Relaxed structures from a DFT study of a Ga vacancy near the interface of SiO2 on the polar faces of GaN

They can include metastable forms and reference structures, such as a clean host or a free molecule. Learned potentials proposed many of the starting structures, and made any amorphous part.

A periodic cell (Ga78H6N75O73Si33, charge +4, net moment 1 μB), relaxed in r2SCAN:
265
Lattice="11.4786 0 0 -0.4415 11.4701 0 0.483 -0.349 25.1699" pbc="T T T"
N 2.3 8.848 0.409
N 8.476 7.21 0.515
N 4.593 11.126 0.584
N 9.393 4.193 0.705
N 3.236 5.731 0.709
N 0.125 6.474 0.689
N 5.409 8.023 0.67
N 1.87 0.457 0.832
N 1.014 3.465 0.844
N 6.283 4.944 0.763
N 10.697 9.56 0.825
N 7.721 10.363 0.839
N 10.306 1.186 0.893
N 7.199 1.952 0.867
N 4.111 2.736 0.907
Ga 1.876 7.061 1.219
Ga 10.273 7.733 1.237
Ga 4.058 9.365 1.165
Ga 6.766 0.136 1.338
Ga 3.7 0.9 1.288
Ga 8.061 5.453 1.296
Ga 7.215 8.562 1.288
Ga 1.013 10.09 1.286
Ga 8.984 2.437 1.424
Ga 2.759 3.994 1.424
Ga 11.138 4.742 1.353
Ga 4.989 6.226 1.371
Ga 0.551 1.704 1.484
Ga 5.88 3.212 1.463
Ga 9.452 10.895 1.484
N 1.891 7.044 3.229
N 10.256 7.779 3.243
N 4.078 9.337 3.213
N 6.756 0.143 3.322
N 3.662 0.922 3.296
N 11.153 4.728 3.32
N 8.07 5.502 3.274
N 4.982 6.255 3.31
N 7.203 8.545 3.258
N 1.002 10.087 3.265
N 0.575 1.686 3.414
N 8.952 2.443 3.386
N 5.866 3.206 3.398
N 2.767 3.988 3.363
N 9.408 10.852 3.421
Ga 5.427 8.054 3.798
Ga 2.301 8.817 3.847
Ga 1.902 0.392 3.943
Ga 3.203 5.777 3.922
Ga 0.113 6.522 3.893
Ga 8.519 7.266 3.917
Ga 10.729 9.547 3.937
Ga 7.629 10.332 3.938
Ga 4.541 11.138 3.864
Ga 10.286 1.175 4.019
Ga 7.191 1.924 3.987
Ga 4.086 2.699 3.981
Ga 1 3.475 3.99
Ga 9.389 4.237 3.959
Ga 6.326 4.994 3.953
N 5.42 8.06 5.812
N 1.889 0.391 5.914
N 7.164 1.927 5.941
N 4.08 2.711 5.947
N 1.01 3.469 5.932
N 9.378 4.241 5.913
N 6.308 5.016 5.93
N 3.231 5.789 5.905
N 0.12 6.529 5.883
N 8.494 7.276 5.907
N 2.306 8.837 5.871
N 10.732 9.56 5.904
N 7.606 10.319 5.937
N 4.533 11.13 5.902
N 10.281 1.156 5.978
Ga 4.084 9.337 6.126
Ga 4.994 6.296 6.439
Ga 3.625 0.925 6.546
Ga 8.941 2.45 6.533
Ga 11.153 4.727 6.527
Ga 1.886 7.046 6.491
Ga 10.263 7.797 6.541
Ga 7.168 8.535 6.456
Ga 9.397 10.818 6.547
Ga 6.746 0.148 6.552
Ga 0.587 1.683 6.574
Ga 5.854 3.227 6.56
Ga 2.753 4.008 6.56
Ga 8.073 5.494 6.595
Ga 0.983 10.112 6.569
N 1.939 7.084 8.424
N 6.726 0.132 8.515
N 3.612 0.938 8.506
N 0.603 1.678 8.536
N 8.928 2.434 8.462
N 5.846 3.288 8.513
N 2.763 4.111 8.506
N 11.165 4.706 8.471
N 10.21 7.796 8.499
N 9.332 10.76 8.502
N 8.09 5.454 8.551
N 5.244 6.606 8.581
N 6.889 8.305 8.574
N 0.97 10.126 8.558
N 5.593 7.903 8.757
Ga 10.254 1.146 9.038
Ga 0.112 6.495 9.021
Ga 4.05 2.817 9.103
Ga 7.193 2.002 9.162
Ga 0.998 3.477 9.224
Ga 9.42 4.181 9.158
Ga 3.243 5.885 9.233
Ga 7.569 10.313 9.23
Ga 5.033 0.031 9.305
Ga 1.885 0.428 9.296
Ga 6.364 5.008 9.303
Ga 8.497 7.193 9.252
Ga 1.994 8.735 9.299
Ga 10.654 9.544 9.252
N 10.232 1.17 10.904
N 0.254 6.543 10.873
N 3.996 2.759 10.971
N 7.125 1.952 11.094
N 9.38 4.203 11.084
N 3.279 5.796 11.117
N 2.405 8.828 11.101
N 7.724 10.336 11.13
N 4.534 11.16 11.144
N 0.916 3.44 11.232
N 8.513 7.271 11.183
N 1.934 0.427 11.325
N 6.232 4.962 11.266
N 10.794 9.489 11.262
N 5.505 8.048 11.532
Ga 4.203 9.301 11.502
Ga 11.124 4.856 11.649
Ga 8.935 2.418 11.699
Ga 10.357 7.592 11.726
Ga 9.528 10.902 11.726
Ga 6.833 0.16 11.773
Ga 0.415 1.578 11.764
Ga 5.726 3.126 11.776
Ga 2.739 4.02 11.821
Ga 8.037 5.449 11.807
Ga 1.925 6.997 11.831
Ga 3.74 1.078 11.861
Ga 7.263 8.596 11.989
Ga 1.088 10.069 11.976
Ga 4.955 6.294 12.069
O 10.624 6.086 13.057
O 10.96 0.334 13.199
O 4.884 2.017 13.222
H 2.775 4 13.342
H 1.703 6.929 13.331
O 8.916 1.959 13.437
O 6.215 11.229 13.473
O 8.197 5.316 13.578
O 7.594 8.955 13.738
O 1.483 9.712 13.669
O 4.821 6.213 13.875
Si 9.825 0.938 14.299
Si 9.618 5.59 14.279
Si 7.121 10.33 14.471
O 8.507 11.15 14.812
Si 4.974 2.411 14.853
O 6.094 3.599 14.868
O 10.184 4.234 14.91
O 3.216 8.048 14.859
O 3.556 10.62 14.95
Si 2.416 9.451 14.957
Si 3.948 6.635 15.175
O 3.524 2.921 15.334
O 9.652 6.818 15.316
O 2.793 5.49 15.374
O 10.605 1.694 15.476
O 5.443 1.165 15.744
O 1.002 3.492 15.683
O 6.106 10.196 15.733
Si 10.915 3.22 15.946
Si 2.501 4.015 15.968
O 7.394 5.82 16.035
Si 4.741 11.046 15.987
Si 6.793 4.297 16.173
O 1.541 9.505 16.293
Si 8.528 6.929 16.471
O 4.794 6.79 16.578
O 7.918 3.276 16.709
O 8.171 8.502 16.663
O 10.485 9.834 16.838
O 5.62 4.432 17.287
O 10.361 3.384 17.468
Si 0.476 9.535 17.485
Si 9.011 9.628 17.493
O 4.216 10.778 17.489
O 2.631 4.08 17.552
O 8.099 10.951 17.68
Si 5.284 5.917 17.881
O 9.126 6.462 17.898
Si 8.837 3.192 18.056
O 0.503 8.109 18.267
O 0.892 10.719 18.525
O 6.615 6.401 18.712
O 8.616 1.798 18.821
Si 2.75 4.871 18.939
O 4.077 5.804 18.943
Si 4.868 -0.151 19
Si 8.002 0.315 18.979
O 9.365 9.168 19.015
O 6.404 0.324 19.114
O 8.364 4.338 19.109
Si 8.147 5.944 19.086
O 3.955 1.176 19.238
O 1.472 5.809 19.237
Si 0.987 7.307 19.585
Si 1.14 -0.151 20.017
O 2.89 3.669 19.993
O 4.035 10.107 20.039
O 1.522 1.419 20.115
Si 3.002 2.084 20.185
O 2.237 8.109 20.238
O 8.106 11.059 20.335
Si 9.388 10.084 20.357
O 8.606 6.578 20.5
O 10.665 11.062 20.497
O 11.24 7.165 20.659
Si 2.845 9.436 20.92
O 1.688 10.562 21.062
Si 9.775 7.37 21.285
O 9.418 8.939 21.494
O 3.686 2.05 21.66
O 5.503 0.106 22.278
O 3.227 9.012 22.475
Si 4.661 1.395 22.694
O 9.728 6.778 22.843
O 5.869 2.292 23.388
O 5.693 8.942 23.376
O 11.137 4.502 23.533
O 1.163 7.575 23.463
O 4.973 4.337 23.569
O 8.47 4.492 23.599
O 2.363 4.948 23.563
O 1.101 1.192 23.726
O 9.718 2.203 23.66
O 6.991 6.503 23.668
O 4.349 6.801 23.731
Si 2.248 8.7 23.737
O 7.776 -0.254 23.821
O 9.905 10.617 23.819
Ga 5.597 10.682 23.759
O 3.699 0.833 23.91
Ga 0.795 5.844 23.876
Si 8.586 7.037 23.938
O 8.239 8.603 23.854
O 1.494 10.142 23.896
Si 9.839 3.746 24.047
Ga 6.724 4.447 23.979
Ga 10.833 0.87 24.067
Si 3.797 5.312 24.087
Si 5.74 7.552 24.066
Si 2.243 0.218 24.237
Si 8.437 10.15 24.228
H 7.71 1.578 25.011
H 1.5 3.067 24.989
H 11.12 9.34 24.978
H 4.664 2.438 25.061

A periodic cell (Ga78H6N75O73Si33, charge +4, net moment 1 μB), relaxed in r2SCAN:
265
Lattice="11.4786 0 0 -0.4415 11.4701 0 0.483 -0.349 25.1699" pbc="T T T"
N 2.298 8.856 0.403
N 8.477 7.222 0.514
N 4.595 11.134 0.576
N 9.394 4.201 0.705
N 3.235 5.741 0.726
N 0.122 6.483 0.694
N 5.408 8.03 0.675
N 1.872 0.457 0.835
N 1.006 3.469 0.841
N 6.281 4.959 0.779
N 10.702 9.568 0.832
N 7.721 10.374 0.836
N 10.305 1.194 0.893
N 7.201 1.956 0.861
N 4.107 2.733 0.896
Ga 1.871 7.079 1.222
Ga 10.271 7.743 1.242
Ga 4.053 9.378 1.163
Ga 6.76 0.141 1.344
Ga 3.703 0.896 1.298
Ga 8.067 5.465 1.29
Ga 7.215 8.574 1.287
Ga 1.02 10.091 1.305
Ga 8.984 2.446 1.423
Ga 5.876 3.209 1.444
Ga 2.755 3.987 1.407
Ga 11.137 4.75 1.357
Ga 4.987 6.242 1.387
Ga 0.552 1.705 1.484
Ga 9.455 10.902 1.482
N 1.878 7.069 3.231
N 10.247 7.791 3.25
N 4.071 9.354 3.182
N 6.749 0.148 3.321
N 3.668 0.915 3.3
N 2.757 3.972 3.348
N 11.15 4.739 3.326
N 8.078 5.518 3.27
N 7.2 8.562 3.255
N 1.016 10.082 3.28
N 0.576 1.685 3.413
N 8.951 2.458 3.385
N 5.859 3.201 3.381
N 4.973 6.272 3.351
N 9.418 10.861 3.416
Ga 5.413 8.114 3.79
Ga 1.907 0.391 3.95
Ga 6.344 4.976 3.901
Ga 3.151 5.767 3.869
Ga 0.104 6.539 3.9
Ga 8.508 7.287 3.922
Ga 2.336 8.832 3.9
Ga 10.74 9.558 3.943
Ga 7.637 10.353 3.931
Ga 4.538 11.12 3.909
Ga 10.284 1.185 4.017
Ga 7.189 1.926 3.981
Ga 4.082 2.688 3.975
Ga 0.988 3.473 3.987
Ga 9.388 4.249 3.966
N 5.418 8.087 5.8
N 1.895 0.386 5.916
N 7.165 1.954 5.93
N 4.075 2.702 5.946
N 0.986 3.469 5.929
N 9.357 4.273 5.927
N 6.303 5.004 5.905
N 3.182 5.758 5.871
N 0.107 6.543 5.892
N 8.472 7.301 5.923
N 2.358 8.831 5.902
N 10.747 9.569 5.909
N 7.624 10.352 5.919
N 4.55 11.113 5.906
N 10.275 1.178 5.973
Ga 4.961 6.286 6.068
Ga 7.156 8.587 6.443
Ga 4.121 9.338 6.441
Ga 8.936 2.471 6.538
Ga 2.735 3.974 6.549
Ga 11.142 4.742 6.531
Ga 1.88 7.049 6.495
Ga 10.249 7.817 6.548
Ga 9.417 10.835 6.545
Ga 6.756 0.175 6.552
Ga 3.642 0.9 6.557
Ga 0.588 1.671 6.565
Ga 5.842 3.223 6.553
Ga 8.041 5.526 6.593
Ga 1.015 10.093 6.584
N 1.933 7.036 8.429
N 6.785 0.222 8.505
N 3.668 0.862 8.513
N 0.61 1.638 8.525
N 8.926 2.485 8.471
N 5.816 3.272 8.511
N 2.707 3.978 8.499
N 11.141 4.73 8.48
N 10.148 7.82 8.507
N 4.503 9.21 8.545
N 9.412 10.787 8.497
N 7.961 5.544 8.568
N 6.799 8.643 8.57
N 1.08 10.046 8.563
N 5.498 8.297 8.76
Ga 10.262 1.167 9.035
Ga 0.071 6.549 9.022
Ga 4.043 2.701 9.117
Ga 7.191 1.976 9.17
Ga 0.926 3.413 9.229
Ga 9.396 4.232 9.158
Ga 2.396 8.741 9.194
Ga 10.749 9.542 9.244
Ga 7.64 10.436 9.208
Ga 4.628 11.177 9.175
Ga 1.923 0.375 9.266
Ga 2.897 5.669 9.324
Ga 8.387 7.301 9.272
Ga 6.451 4.787 9.449
N 10.228 1.182 10.902
N 0.246 6.542 10.873
N 3.993 2.747 10.987
N 7.127 1.968 11.104
N 9.36 4.229 11.079
N 3.26 5.757 11.131
N 2.436 8.8 11.091
N 7.737 10.356 11.117
N 4.553 11.129 11.113
N 0.898 3.427 11.235
N 8.494 7.292 11.195
N 1.937 0.406 11.297
N 6.231 4.938 11.327
N 10.803 9.491 11.256
Ga 11.117 4.862 11.649
N 5.504 8.049 11.559
Ga 4.197 9.309 11.596
Ga 6.815 0.158 11.744
Ga 8.935 2.428 11.698
Ga 10.351 7.607 11.715
Ga 9.538 10.905 11.72
Ga 3.759 1.023 11.794
Ga 0.42 1.55 11.768
Ga 5.712 3.085 11.84
Ga 8.048 5.478 11.843
Ga 1.914 7.029 11.827
Ga 2.722 3.966 11.857
Ga 1.119 10.033 11.925
Ga 7.257 8.625 11.993
Ga 4.946 6.303 12.073
O 10.612 6.093 13.054
O 10.966 0.35 13.196
O 4.882 2.007 13.24
H 1.713 6.874 13.324
O 8.95 2.012 13.446
H 2.736 3.979 13.374
O 6.231 11.261 13.461
O 8.201 5.318 13.607
O 1.512 9.714 13.636
O 7.61 8.99 13.734
O 4.798 6.183 13.872
Si 9.838 0.966 14.298
Si 9.628 5.601 14.295
Si 7.131 10.365 14.464
O 3.227 8.052 14.846
O 8.512 11.185 14.812
Si 4.977 2.413 14.865
O 6.102 3.599 14.874
O 10.203 4.255 14.934
Si 2.42 9.454 14.94
O 3.563 10.62 14.95
Si 3.941 6.633 15.176
O 3.533 2.936 15.342
O 9.655 6.835 15.323
O 2.78 5.5 15.391
O 10.618 1.705 15.485
O 1.01 3.492 15.706
O 6.116 10.215 15.724
O 5.441 1.17 15.762
Si 10.924 3.228 15.964
Si 2.506 4.02 15.984
O 7.397 5.828 16.042
Si 4.744 11.048 15.991
Si 6.8 4.303 16.178
O 1.533 9.502 16.27
Si 8.529 6.939 16.478
O 4.795 6.789 16.574
O 7.927 3.285 16.716
O 8.167 8.51 16.67
O 10.485 9.836 16.837
O 5.626 4.437 17.292
O 10.366 3.388 17.485
Si 0.48 9.537 17.474
Si 9.012 9.635 17.495
O 4.221 10.771 17.492
O 2.648 4.08 17.565
O 8.105 10.962 17.684
Si 5.288 5.923 17.882
O 9.13 6.469 17.903
Si 8.84 3.2 18.066
O 0.511 8.113 18.261
O 0.902 10.721 18.511
O 6.618 6.412 18.712
O 8.613 1.807 18.831
Si 2.759 4.878 18.949
O 4.083 5.814 18.948
Si 4.872 -0.15 19
Si 8.004 0.322 18.984
O 9.366 9.172 19.017
O 6.407 0.325 19.115
O 8.364 4.347 19.117
Si 8.149 5.954 19.09
O 3.961 1.181 19.235
O 1.478 5.814 19.238
Si 0.99 7.313 19.582
Si 1.145 -0.145 20.002
O 2.899 3.677 20.004
O 4.038 10.11 20.042
O 1.524 1.426 20.097
Si 3.005 2.088 20.181
O 2.237 8.115 20.24
O 8.109 11.064 20.338
Si 9.393 10.091 20.355
O 8.605 6.59 20.504
O 10.669 11.071 20.481
O 11.24 7.169 20.653
Si 2.845 9.442 20.921
O 1.689 10.571 21.053
Si 9.78 7.379 21.285
O 9.43 8.95 21.495
O 3.677 2.043 21.66
O 5.504 0.104 22.271
O 3.223 9.02 22.477
Si 4.656 1.388 22.689
O 9.731 6.786 22.843
O 5.864 2.284 23.382
O 5.693 8.948 23.381
O 11.136 4.51 23.532
O 1.161 7.579 23.46
O 4.972 4.336 23.592
O 8.469 4.501 23.609
O 2.364 4.951 23.581
O 1.104 1.2 23.734
O 9.72 2.212 23.659
O 6.992 6.512 23.67
O 4.351 6.804 23.737
Si 2.242 8.708 23.738
O 7.778 -0.246 23.811
O 9.908 10.625 23.82
Ga 5.598 10.69 23.76
O 3.698 0.822 23.905
Ga 0.795 5.851 23.881
Si 8.589 7.048 23.937
O 8.241 8.613 23.851
O 1.481 10.146 23.892
Si 9.84 3.754 24.048
Ga 6.723 4.472 23.988
Ga 10.834 0.878 24.068
Si 3.799 5.318 24.101
Si 5.739 7.559 24.072
Si 2.241 0.217 24.24
Si 8.438 10.16 24.225
H 7.716 1.573 25.005
H 4.658 2.423 25.049
H 1.483 3.068 24.986
H 11.134 9.346 24.984

A periodic cell (Ga78H6N75O73Si33, charge +4, net moment 1 μB), relaxed in r2SCAN:
265
Lattice="11.4786 0 0 -0.4415 11.4701 0 0.483 -0.349 25.1699" pbc="T T T"
N 2.288 8.853 0.397
N 8.469 7.217 0.517
N 4.587 11.137 0.569
N 9.388 4.197 0.706
N 3.23 5.739 0.709
N 0.121 6.481 0.693
N 5.401 8.033 0.661
N 1.866 0.459 0.832
N 1.008 3.469 0.847
N 6.277 4.952 0.766
N 10.691 9.566 0.828
N 7.711 10.372 0.838
N 10.3 1.19 0.898
N 7.191 1.956 0.869
N 4.105 2.741 0.909
Ga 1.872 7.072 1.23
Ga 10.266 7.739 1.24
Ga 4.044 9.378 1.159
Ga 6.751 0.14 1.348
Ga 3.697 0.901 1.297
Ga 8.055 5.458 1.297
Ga 7.201 8.57 1.293
Ga 1.01 10.092 1.298
Ga 8.975 2.442 1.425
Ga 2.755 4 1.424
Ga 11.133 4.747 1.354
Ga 4.983 6.24 1.373
Ga 0.547 1.706 1.485
Ga 5.874 3.218 1.464
Ga 9.443 10.898 1.486
N 1.885 7.055 3.234
N 10.245 7.782 3.246
N 4.052 9.359 3.16
N 6.742 0.144 3.326
N 3.659 0.922 3.295
N 11.147 4.733 3.321
N 8.067 5.503 3.273
N 4.973 6.27 3.309
N 7.184 8.55 3.259
N 0.998 10.086 3.268
N 0.57 1.687 3.416
N 8.944 2.446 3.387
N 5.86 3.214 3.401
N 2.762 3.992 3.364
N 9.401 10.853 3.424
Ga 5.375 8.099 3.794
Ga 1.903 0.389 3.941
Ga 6.317 5.008 3.945
Ga 3.195 5.785 3.917
Ga 0.109 6.53 3.893
Ga 8.503 7.272 3.91
Ga 2.32 8.832 3.886
Ga 10.729 9.55 3.934
Ga 7.618 10.336 3.934
Ga 4.524 11.117 3.902
Ga 10.279 1.178 4.012
Ga 7.18 1.924 3.987
Ga 4.081 2.695 3.975
Ga 0.994 3.479 3.982
Ga 9.385 4.238 3.956
N 5.349 8.122 5.746
N 1.891 0.385 5.914
N 7.162 1.938 5.948
N 4.078 2.715 5.947
N 1.004 3.467 5.927
N 9.385 4.23 5.915
N 6.306 5.032 5.93
N 3.225 5.786 5.911
N 0.105 6.528 5.891
N 8.475 7.271 5.909
N 2.306 8.838 5.861
N 10.724 9.558 5.907
N 7.603 10.317 5.949
N 4.531 11.134 5.882
N 10.278 1.156 5.975
Ga 4.989 6.361 6.374
Ga 7.094 8.528 6.384
Ga 6.729 0.149 6.538
Ga 3.64 0.916 6.543
Ga 0.593 1.673 6.545
Ga 8.939 2.444 6.534
Ga 5.847 3.243 6.543
Ga 2.752 4.002 6.534
Ga 11.155 4.726 6.527
Ga 1.881 7.059 6.479
Ga 10.243 7.799 6.527
Ga 4.063 9.36 6.461
Ga 9.397 10.816 6.526
Ga 8.084 5.477 6.585
Ga 0.991 10.093 6.565
N 5.852 6.759 8.287
N 6.722 7.647 8.276
N 1.908 7.058 8.43
N 3.937 9.503 8.405
N 6.748 0.158 8.526
N 3.646 0.927 8.512
N 0.625 1.658 8.519
N 8.933 2.41 8.475
N 5.836 3.305 8.513
N 2.731 4.013 8.497
N 11.179 4.697 8.485
N 10.185 7.801 8.503
N 9.425 10.787 8.498
N 8.143 5.39 8.572
N 0.984 10.088 8.566
Ga 10.312 1.176 9.031
Ga 0.093 6.518 9.012
Ga 4.064 2.743 9.098
Ga 1.916 0.391 9.247
Ga 7.16 2.009 9.151
Ga 0.972 3.424 9.214
Ga 9.45 4.141 9.168
Ga 2.305 8.799 9.171
Ga 4.54 11.17 9.174
Ga 6.403 4.975 9.325
Ga 2.898 5.708 9.3
Ga 8.527 7.139 9.273
Ga 10.728 9.523 9.252
Ga 7.746 10.696 9.317
N 10.246 1.157 10.908
N 0.249 6.517 10.875
N 4 2.757 10.975
N 7.134 1.951 11.096
N 9.389 4.184 11.105
N 3.266 5.774 11.116
N 2.403 8.788 11.099
N 4.543 11.144 11.133
N 0.922 3.421 11.24
N 8.51 7.258 11.201
N 7.74 10.362 11.159
N 1.94 0.403 11.301
N 6.24 4.95 11.287
N 10.794 9.468 11.279
Ga 4.116 9.365 11.608
Ga 8.942 2.398 11.705
Ga 11.129 4.84 11.658
Ga 10.372 7.579 11.736
N 5.484 8.065 11.735
Ga 6.782 0.177 11.782
Ga 3.751 1.048 11.795
Ga 0.441 1.557 11.759
Ga 5.728 3.099 11.784
Ga 2.734 3.968 11.842
Ga 8.052 5.423 11.83
Ga 1.905 7.021 11.83
Ga 9.577 10.9 11.764
Ga 1.105 10.036 11.934
Ga 7.337 8.611 11.999
Ga 4.937 6.207 12.06
O 10.622 6.082 13.067
O 10.972 0.334 13.222
O 4.905 2.014 13.223
H 1.723 6.856 13.329
O 8.912 1.944 13.447
H 2.802 4.028 13.358
O 6.206 11.199 13.476
O 8.194 5.322 13.602
O 1.515 9.726 13.644
O 7.576 8.938 13.759
O 4.829 6.302 13.866
Si 9.829 0.936 14.312
Si 9.621 5.591 14.294
Si 7.116 10.33 14.489
O 8.511 11.136 14.81
Si 4.98 2.412 14.851
O 6.078 3.624 14.878
O 10.189 4.233 14.918
O 3.189 8.059 14.89
Si 2.404 9.477 14.961
O 3.568 10.622 14.95
Si 3.938 6.661 15.196
O 3.523 2.904 15.333
O 2.828 5.472 15.34
O 9.653 6.821 15.328
O 10.603 1.695 15.49
O 5.46 1.17 15.744
O 1.005 3.496 15.691
O 6.104 10.196 15.749
Si 10.917 3.222 15.958
Si 2.511 4.008 15.966
O 7.388 5.834 16.045
Si 4.742 11.055 15.999
Si 6.79 4.31 16.186
O 1.517 9.55 16.283
Si 8.526 6.939 16.482
O 4.79 6.797 16.587
O 7.917 3.288 16.711
O 8.168 8.513 16.663
O 10.471 9.855 16.839
O 5.619 4.443 17.302
O 10.359 3.389 17.476
O 2.647 4.111 17.543
Si 0.462 9.563 17.488
Si 9 9.642 17.5
O 4.204 10.791 17.494
O 8.082 10.962 17.682
Si 5.283 5.926 17.899
O 9.123 6.474 17.908
Si 8.833 3.2 18.063
O 0.5 8.131 18.259
O 0.878 10.746 18.525
O 6.614 6.416 18.719
O 8.606 1.806 18.823
Si 2.744 4.888 18.942
Si 4.854 -0.139 19.009
Si 7.988 0.324 18.986
O 4.073 5.818 18.956
O 9.356 9.181 19.018
O 6.391 0.337 19.113
O 8.358 4.348 19.11
Si 8.146 5.956 19.098
O 3.939 1.188 19.236
O 1.463 5.828 19.216
Si 0.979 7.325 19.579
Si 1.129 -0.136 20.025
O 2.87 3.679 19.986
O 4.024 10.116 20.041
O 1.513 1.432 20.128
Si 2.994 2.096 20.194
O 2.231 8.12 20.231
O 8.093 11.065 20.337
Si 9.379 10.095 20.364
O 8.603 6.588 20.509
O 10.652 11.078 20.496
O 11.23 7.177 20.648
Si 2.836 9.443 20.927
O 1.676 10.567 21.059
Si 9.774 7.38 21.296
O 9.416 8.949 21.496
O 3.694 2.072 21.657
O 5.49 0.113 22.278
O 3.215 9.013 22.475
Si 4.656 1.405 22.698
O 9.726 6.787 22.848
O 5.865 2.304 23.39
O 5.691 8.948 23.362
O 11.131 4.512 23.534
O 1.15 7.582 23.455
O 4.969 4.344 23.569
O 8.466 4.5 23.599
O 2.359 4.956 23.559
O 1.093 1.199 23.729
O 9.715 2.211 23.658
O 6.988 6.51 23.664
O 4.346 6.806 23.725
Si 2.235 8.706 23.742
O 7.773 -0.249 23.806
O 9.899 10.624 23.82
Ga 5.593 10.688 23.759
O 3.684 0.85 23.906
Ga 0.792 5.852 23.885
Si 8.581 7.044 23.943
O 8.238 8.61 23.851
O 1.486 10.152 23.886
Si 9.835 3.754 24.049
Ga 6.72 4.458 23.985
Ga 10.825 0.876 24.075
Si 3.792 5.32 24.089
Si 5.735 7.561 24.062
Si 2.235 0.224 24.24
Si 8.43 10.157 24.229
H 7.699 1.578 25.013
H 1.494 3.069 24.991
H 11.117 9.346 24.982
H 4.658 2.44 25.063
